Compound  Symmetry  System  Method  Result
CuSn<sub>4</sub>P<sub>3</sub>  P-6m2, #187  under an applied pressure of 1 GPa  DFT (PBEsol)  density of states within about 0.2 eV of the Fermi level 0.464 states/eV per atom
NaSn<sub>3</sub>  Pm-3m, #221  -  PW91  density of states within about 0.2 eV of the Fermi level 0.433 states/eV per atom
indium antimonide  I-4m2, #119  using the GaSb cell parameters  r2SCAN meta-GGA  density of states within about 0.2 eV of the Fermi level 0.328 states/eV per atom; mean Fermi velocity 13.55 10⁵ m/s
hcp ruthenium  P6<sub>3</sub>/mmc, #194  -  DFT (PBEsol)  density of states within about 0.2 eV of the Fermi level 0.769 states/eV per atom; mean Fermi velocity 6.945 10⁵ m/s